a free-standing (-111) film of 5 cation layers cut from monoclinic (P21/c) HfO2, with 4 × (O added as a peroxide) on each face per 44 Å² cell / r²SCAN+rVV10 (remark: not checked against measurements) / interlayer spacing between cation layers 1 and 2 (numbered from the surface, averaged over both faces) 3.151 angstrom / interlayer spacing between cation layers 2 and 3 (numbered from the surface, averaged over both faces) 3.128 angstrom
bare cubic TaN(100), distorted, O atom (bonded to Ta of the surface; one of 2 alike) of reacted O2 (split into 2 × O (on Ta)), coverage 0.65 per nm² / PBEsol ΔSCF on r²SCAN+rVV10 geometries (remark: its lab check passed, but had no case like this; the thin slab distorts; the surface is metastable, as it has a lower form; the slab is probably too thin, so it may be 0.4 eV off; other products may be lower) / O 1s core-level binding energy (CLBE, Fermi-level reference, aligned to one measured peak) 530.11 eV
rearranged configuration of the OH-covered amorphous InGaZnO$_4$ surface after exchange of 5.2 OH groups per nm² for Br, A = 1.16 nm² per surface cell / r²SCAN+rVV10 (remark: a rebuilt layer, which a real surface needn't reach; from a provisional projection; one patch of a glass that a learned potential made) / initial-state average ICOHP of the back bonds to O left unbroken, for surface Zn that gains 1 added Br neighbours -1.68 eV / post-modification mean ICOHP of surviving back bonds to O at surface Zn bonded to 1 added Br -1.91 eV
a-SiO$_2$ with OH coverage of 4.1 nm⁻², surface O atom (bonded to Si, and to Hf of the adsorbate; 0.6 Å below the adsorbate-free surface's top heavy atom) beside the adsorbed product of the step O-H* + O-Hf(OMe)3* → (O)2Hf(OMe)2* + MeOH (earlier: Hf(OMe)4 monomer binds at O-H and loses OMe as MeOH), coverage 0.69 × 10¹⁴ cm⁻² / PBEsol ΔSCF on r²SCAN+rVV10 geometries (remark: its lab check passed, but had no case like this; one small patch, and a learned potential made the glass; the surface is metastable, as it has a lower form; the product may have lower forms) / O 1s binding energy (referenced to the vacuum level of the adsorbate-free surface, calibrated to one measured line) 536.81 eV / ΔBE(O 1s) vs. the substrate peak -1.35 eV
bare Ru(0001) surface, bis(ethylcyclopentadienyl)ruthenium adsorbed on a full inhibitor layer of N,N-dimethylaniline (bound by PhNMe2 → C8H10N* + ½ H2; 1.9 per nm²), in-plane cell area 1.57 nm², pressure of the gas 10 Pa / transition-state theory on rev-vdW-DF2//r²SCAN+rVV10 (remark: not checked against measurements; with estimated vibrations) / log10 of the fractional coverage of physisorbed or chemisorbed intact molecules in equilibrium with the gas at 250 °C, not counting reactions -8.1
the reaction IrH(PF3)2* → IrH(PF3)* + PF3* on Ir(111) / optB88-vdW//rev-vdW-DF2 (remark: this method puts whole depositions too far uphill) / reaction energy for separately adsorbed reactants and products -0.07 eV
H transfer from adsorbed cyclo[CCCH$_2$CHCHCHCHCH] to the Si-terminated IrSi(011) surface (indexed with b < a < c) to form adsorbed cyclo[CCCHCHCHCHCHCH] / rev-vdW-DF2 (remark: this method missed its lab check; the barrier may be far too high, as the path may not begin at the reactant's lowest pose) / forward activation barrier from the adsorbed reactant 1.49 eV
bare Mo(110), Cl atom (in BCl2; bonded to B, and to Mo of the surface) of the adsorbed product of the step BCl3 → BCl2* + Cl*, coverage 0.89 per nm² / RPBE ΔSCF on r²SCAN+rVV10 geometries (remark: not checked against measurements; the product may have lower forms) / ΔE$_B$(Cl 2p3/2) relative to B-bonded Cl in BCl$_3$ gas with the surface's pre-adsorption work function added -3.06 eV
potassium–technetium neutral-atom pair in isolation, lowest state found, a positive value means Tc is the positive end of the dipole / scalar-relativistic r²SCAN / dipole moment at a separation of 2 Å -5.64 D / dipole moment at a separation of 2.2 Å -5.72 D / dipole moment at a separation of 2.4 Å -5.62 D / dipole moment at a separation of 2.6 Å -5.67 D
gaseous SeHEt / PBE0-D3(BJ) / dipole moment 1.55 D / E(HOMO) -6.46 eV / calculated HOMO-LUMO energy gap 6.08 eV / zero point energy 192.7 kJ mol⁻¹ / absolute entropy at 298 K (standard state) 304 J/(mol K) / harmonic wavenumber of the strongest infrared band 1269 cm-1
gaseous FeH(CO)4, name: tetracarbonylhydridoiron / binary-encounter-Bethe (BEB) theory on Hartree-Fock orbitals with an ωB97M-V threshold (remark: not checked against measurements; its ionization threshold is unsure; Hartree-Fock's electronic state may differ from DFT's) / ionization rate constant K$_{iz}$ for Maxwellian electrons at T$_e$ = 2 eV 1.7e-16 m³/s / ionization rate constant K$_{iz}$ for Maxwellian electrons at T$_e$ = 3 eV 1.3e-15 m³/s / ionization rate constant K$_{iz}$ for Maxwellian electrons at T$_e$ = 5 eV 9.7e-15 m³/s / ionization rate constant K$_{iz}$ for Maxwellian electrons at T$_e$ = 10 eV 6.2e-14 m³/s
hydroxylated m-ZrO$_2$($\bar{1}$11) with 4.5 bridging OH/nm², reaction O-H* + HfCl4 → O-HfCl3* + HCl at a full inhibitor layer of butylphosphonic acid (bound by BuPO3H2 + OH* → PC4H10O3* + H2O; 4.5 per nm²), less one molecule per cell,, slab cell with a surface area of 1.33 nm² / HSE06-D3(BJ)//r²SCAN+rVV10 (remark: not checked against measurements; other bonds change too; the reference layer relaxed to a lower form) / reaction energy from the separated reactants to the adsorbed products -0.23 eV
amorphous In-Ga-Zn oxide (In:Ga:Zn = 3:1:1), In atom (bonded to 5 O; 2.92 Å from the defect) at interstitial H (charge -1; as a hydroxyl; nearest metals In at 2.7 Å, In at 2.8 Å, In at 2.9 Å, In at 3.0 Å and Zn at 3.1 Å) / LAK on r²SCAN geometries (remark: such values missed their lab check, which had only other elements; a learned potential made the glass; metals trap two of the electrons, and in HSE06 such forms are almost never as stable as charge +1; includes a lasting rearrangement of the glass; the sign means little, as η is near 1) / ¹¹⁵In C_Q 186 MHz
amorphous Al$_2$O$_3$ with 7.2×10¹⁴ OH/cm², dicarbonyl(cyclopentadienyl)cobalt adsorbed, slab cell with a surface area of 1.11 nm² / transition-state theory on r²SCAN+rVV10 (remark: not checked against measurements; includes a surface proton's move; one patch of a glass that a learned potential made; the slab has a lower form) / Arrhenius activation energy of molecular desorption at 250 °C 0.81 eV / log10 of the prefactor of molecular desorption in s⁻¹ at 250 °C 18.0 / lg(k$_{des}$/s⁻¹), molecular desorption, T = 150 °C 8.4 / lg(k$_{des}$/s⁻¹), molecular desorption, T = 250 °C 10.3 / lg(k$_{des}$/s⁻¹), molecular desorption, T = 350 °C 11.5 / lg(k$_{des}$/s⁻¹), molecular desorption, T = 450 °C 12.4
HF adsorbate on a clean NiO(100) substrate, adsorbed as the whole molecule, 0.73 per square nanometre / RPBE-D3//r²SCAN+rVV10 (remark: not checked against measurements; no Hubbard U; at best metastable, as a reacted form is lower in r2SCAN+rVV10) / E$_{slab}$+ads − E$_{slab}$ − E$_{ads}$,free -0.45 eV
diamond cubic silicon, substitutional zirconium impurity, charge state 0, optimized geometry with off-center Zr / PBEsol (partly with r²SCAN force constants) + T-matrix (remark: not checked against measurements; from a small supercell, whose images affect the defect strongly) / phonon-scattering resonance frequency f$_{res}$ 2.4 THz
Pd$_5$GaAs (No. 123), after r2SCAN structural relaxation / PBEsol + Boltzmann transport with a constant mean free path (remark: the same calculation in r2SCAN missed its lab check) / single-band carrier concentration at 295 K from the absolute value of the mean R$_H$ 39.7 ×10²² cm⁻³ / μ$_H$/λ at 295 K (mean free path λ in nm) 0.0401 cm2/V·s
a 5-atom Pt cluster on TiN(111), with a full layer of O in the places of the next N, lowest form found, unreacted with the surface / RPBE (remark: the same calculation in r2SCAN+rVV10 missed its lab check; rests on an intact structure that is metastable against reacting with the surface; a cluster changed between flat and heaped in this method; an idealized termination; the flat form isn't level) / formation energy per atom with respect to bulk metal 1.90 eV / per-atom atomization energy of the supported cluster, to free atoms and the bare surface 2.93 eV / fragmentation energy, N → 3 + 2 atoms, both fragments adsorbed 3.10 eV
clean Ge(001)-2x1, reaction Ga (second layer) + Ge (top layer) → Ga (top layer) + Ge (second layer) (direct exchange between the top two layers; the two bonded atoms swap places directly, with no adatom or vacancy to help), lateral cell area of 2.56 nm² / HSE06-D3(BJ)//r²SCAN+rVV10 (remark: not checked against measurements; its electronic state is in doubt) / activation energy 1.21 eV / reverse barrier 1.45 eV / overall barrier height, largest energy difference between any state and a later, higher one 1.26 eV
the gas-phase dissociation SiMe3(O2CH)⁺ → SiMe2(O2CH)⁺ + CH3 / ωB97M-V//ωB97X-D3(BJ) (remark: not checked against measurements) / ΔE$_{diss}$(0 K) 0.27 eV
Pd$_2$In (No. 62), geometry optimized at the r²SCAN level, axis convention b < a < c / HSE06 / areal ballistic conductance for transport normal to the (111) plane 0.589 ×10¹⁵ S/m²